HSE06-D3(BJ)//r2SCAN+rVV10 gives the reaction O-BH2* + NH3 → O-BH(NH2)* + H2 (co-reactant's ligand exchange; following O-H* + BH3 → O-BH2* + H2; the grafted B is bonded to one O of the surface) on (101) face of α-cristobalite (SiO$_2$) bearing 4.9 single silanols (≡Si–OH) per square nanometre (A$_{cell}$ = 1.63 nm²) (remark: not checked against measurements) a pre-reaction adsorption energy (negative = energetically favorable) of -1.39 eV, a reaction energy with reactants and products at infinite separation of -1.30 eV, a ΔE$_{rxn}$ from separated reactants to products still adsorbed on the surface of -1.35 eV and an energy required to desorb the gaseous product of 0.05 eV. RPBE//rev-vdW-DF2 predicts that the reaction cyclo[CH(SiCl2)CHCHCHCH]* → cyclo[CH(SiCl)CHCHCHCH]* + Cl* on Si-terminated C49-TiSi2(021) (axes a < c < b) has an activation energy from the adsorbed reactant of 0.39 eV. r2SCAN predicts that a Zn atom (neighbours O at 1.97, 2.00 and 2.02 Å; nearest metal Zn at 2.72 Å; 1.91 Å from the defect) with the most spin in its sphere at an O vacancy with one H 2.1 Å away (charge 0; as H on metal; the missing O was bonded to 4 Zn; the metals nearest to the vacant site are Zn at 1.9 Å, Zn at 2.0 Å, Zn at 2.1 Å, Zn at 2.4 Å and Zn at 2.7 Å) in amorphous In-Zn oxide (In:Zn = 1:5) (remark: a learned potential made the glass; it may ionize in a larger cell; this form is never the stable one in HSE06) has an integrated s spin density within the atom's PAW sphere of 0.065 electrons, a l = 1 projected spin population in the atom's PAW augmentation sphere of 0.047 electrons and an atomic d spin population ρ$_d$ within the PAW radius of -0.001 electrons. PBEsol on HSE06 geometries gives chlorine replacing carbon complexed with a nitrogen interstitial defect in 4H-silicon carbide (4H polytype, charge -1, spin 1/2, on the hexagonal site of C, about Cs symmetry, nucleus: Cl with 3 Si at 1.94 to 2.41 Å and 1 N at 2.16 Å, part of the defect, 1.94 Å from the atom with the most spin) a quadrupolar coupling constant C$_Q$ of chlorine-35 of -12.7 MHz and an atomic spin population (Voronoi partitioning) of 0.016 electrons. r2SCAN on r2SCAN+rVV10 geometries gives a free-standing (101) film of 8 cation layers cut from polar orthorhombic (Pca21) Hf0.5Zr0.5O2 (polar axis c, Hf and Zr in alternate planes, with 2 × (O replaced by 2 F) on each face per 37 Å² cell) (remark: not checked against measurements; it may have no barrier to the lower form; only metastable) an E$_{vac}$(P+ face) − E$_{vac}$(P− face) of -1.03 eV. PBEsol gives the band of the bend of OH bonded to two Zr (the 3rd highest in wavenumber of 4 such; one mode per cell) at the reacting site after the step O-H* + HfCl4 → O-HfCl3* + HCl on (001) facet of monoclinic ZrO$_2$ hydroxylated to 7.5 bridging OH sites per nm² (1.1 nm² per periodic cell) (remark: such values missed their lab check in r2SCAN+rVV10; the product may have lower forms) a harmonic frequency ω of 773 cm⁻¹. LC-ωPBE-D3(BJ)/SMD//B3LYP-D4 with no outer waters and a literature proton hydration energy gives the loss of H⁺ and H$_2$O from [Y(NO$_3$)(H$_2$O)$_7$]²⁺ to give [Y(NO$_3$)(OH)(H$_2$O)$_5$]⁺ in aqueous solution (ligand, in any protonation state: nitrate) (remark: the same calculation in ωB97M-V/SMD missed its lab check; the method's mean absolute error on like measurements is 4.1 log units) a dissociation constant (pKa, 25 °C) of 6.9. HISS predicts that Mo on Cd's site in zinc-blende CdTe in F-43m (net spin 3 μB at charge +1 and 4 μB at charge 0) (remark: such values missed their lab check) has a relaxation energy in charge state +1, from the equilibrium geometry of charge state 0 of 0.34 eV, a Huang–Rhys factor on the q = +1 potential energy surface, starting from the q = 0 structure of 37, a ħΩ (charge +1, +1/0 configuration coordinate) of 9 meV, a relaxation energy in charge state 0, from the equilibrium geometry of charge state +1 of 0.33 eV, a Huang–Rhys factor on the q = 0 potential energy surface, starting from the q = +1 structure of 35 and a ħΩ (charge 0, +1/0 configuration coordinate) of 9 meV. RPBE on r2SCAN geometries predicts that a primary knock-on oxygen atom in IGZO (InGaZnO$_4$) (layered, Ga/Zn-ordered, axes b < a < c, PKA bonded to 1 Ga and 3 In, 182-atom supercell, 0 K, recoil ~3° off [010], 43° from the closest bond direction, impact parameter 0.2 Å to the O atom 3.3 Å ahead, single trajectory, recoil energy 15.7 eV) (remark: not checked against measurements; may be off, as a trajectory didn't conserve energy well; may depend on the k-points and the cell's size) has a highest potential energy of any trajectory frame, referenced to the ideal crystal of 11.70 eV. LDA gives polar Pca2₁ HfO$_2$ with cation-site fractions of 6.25% Sc and 3.12% W (fully relaxed, one Hf$_{29}$Sc$_2$WO$_{64}$ SQS, uniform switching through the tetragonal P4_2/nmc structure) (remark: not checked against measurements) an activation barrier for ferroelectric switching of 69.8 meV per formula unit, an E$_{reversed}$ − E$_{initial}$ (dopants fixed in place) of -2.2 meV per formula unit and a spontaneous polarisation along c, taken as half the switched charge of 56.8 μC/cm2. r2SCAN+rVV10//rev-vdW-DF2 predicts that the reaction H2O* + O* → 2 OH* on Al/Co-terminated CoAl(110) precovered with 13.2 O per nm² (slab cell with a surface area of 0.91 nm²) (remark: not checked against measurements; the surface itself rearranges; the energy of spin polarization is rev-vdW-DF2's; the layer rearranges into a higher form than its reference, and a lower one may exist; an adsorbed state may be short-lived; may include a further rebuilding of the surface; the slab's lower magnetic state isn't used) has a surface reaction energy ΔE, each adsorbate in its own cell of -2.19 eV. CCSD(T)//ωB97X-D3(BJ) gives the gas-phase abstraction SiCl(CH3)3 + Br → SiCl(CH2)(CH3)2 + HBr an enthalpy of reaction at 298 K of 59.2 kJ/mol.